First-principles data

MEAM (force field) gives the (001) surface of Co2Mn (space group Cmcm) (9.7 Å thick layer) a surface energy of 1.7 J/m2.
HISS predicts that the (100) surface of Pd8AuIn2 (space group C2/m) (13.4 Å film) (remark: doubtful: it includes the strain energy of another functional's geometry) has a surface energy of 1.4 J/m2.
HISS gives the (100) surface of RhCo2Pt (space group I-4m2) (3.7 Å film) (remark: doubtful: it includes the strain energy of another functional's geometry) a surface energy of 1.7 J/m2.
vdW-DF-cx gives the (100) surface of orthorhombic perovskite LaO3Y (6.0 Å thick layer) (remark: doubtful: it includes the strain energy of another functional's geometry) a surface energy of 1.3 J/m2.
SevenNet-0 (machine-learned potential) predicts that the (010) surface of orthorhombic-I O2Zr (space group Pbca) (15.1 Å thick layer) has a surface energy of 1.4 J/m2. Measurements on O2Zr (phase not stated) find a mean surface energy of 0.6 J/m².
DFT (PBEsol) predicts that the (010) surface of CuRh5Y6 (space group Cmmm) (21.5 Å thick layer) has a surface energy of 1.3 J/m2.
SCAN+rVV10 gives the (001) surface of C3Hf2Ta2 (space group C2/m) (15.9 Å thick layer) (remark: doubtful: it includes the strain energy of another functional's geometry) a surface energy of 2.7 J/m2.
DFT (PBEsol) gives the (100) surface of Ga2MgSrZn (space group I-4m2) (4.4 Å thick layer) a surface energy of 0.9 J/m2.
DFT (PBEsol) gives the (10-10) surface of In3PAs2 (space group P-3m1) (3.4 Å film) a surface energy of 0.6 J/m2.
SevenNet-0 (machine-learned potential) predicts that the (110) surface of GaMn2Mo (space group P4/mmm) (6.3 Å thick layer) has a surface energy of 1.9 J/m2.
r²SCAN+rVV10 predicts that the (110) surface of CoRh (space group I41/amd) (9.0 Å thick layer) has a surface energy of 2.7 J/m2.
r²SCAN+SOC gives the (10-10) surface of InTi5 (space group P-62m) (8.7 Å thick layer) (remark: doubtful: it includes the strain energy of another functional's geometry) a surface energy of 2.2 J/m2.